Crystal  Space group  Case  Functional  Remark  γ_surf [J m⁻²]
Li3BO(0001) surface  No. 166  -  DFT-r2SCAN  -  0.38
Li2B4O7(112) surface  No. 110  -  DFT-r2SCAN  perhaps lowered by a distortion  0.96
β1-V2H(001) surface  -  -  DFT-r2SCAN  -  1.97
La2Ca2Li12Te3(001) surface  No. 129  -  DFT-PBEsol  -  0.34
Ta2ZrS6(001) surface  No. 12  -  r2SCAN+rVV10  -  0.19
ZrO(101) surface  No. 12  -  DFT-r2SCAN  -  1.28
AlInLi2(01-12) surface  No. 166  -  DFT-r2SCAN  -  0.57
Sn2CaSrO6(011) surface  No. 59  -  DFT-r2SCAN  -  1.24
Al2Cu2NdCa3O10(001) surface  No. 4  -  DFT-r2SCAN  -  1.08
HfZrCo2Sb2  P-4m2  (110) surface, no spin  DFT-r2SCAN  -  2.07
Ge2Te3(001) surface  No. 5  -  r2SCAN+rVV10  -  0.14
SnPbS2(01-18) surface  No. 166  -  DFT-r2SCAN  perhaps lowered by a distortion  0.14
RhAlSr2O6(331) surface  No. 225  -  DFT-PBEsol  -  1.54
WS2(0001) surface  No. 157  -  r2SCAN+rVV10  -  0.19
trirutile-type Ta2NiO6(111) surface  -  -  r2SCAN+U  -  1.36
Zn3MgSe4(110) surface  No. 121  -  DFT-r2SCAN  -  0.45